PBEsol gives Zr₂Ru₃NiGe₃ [Amm2] a density of states within about 0.4 eV of the Fermi level of 0.653 states/eV per atom, a shear modulus (Hill average) of 63.73 GPa, a Young's modulus (Hill average) of 172.6 GPa, a highest zone-centre vibration of the computed cell of 299.7 cm⁻¹, a Poisson's ratio (Hill average) of 0.354 and a longitudinal speed of sound in a polycrystal of 5.542 km/s.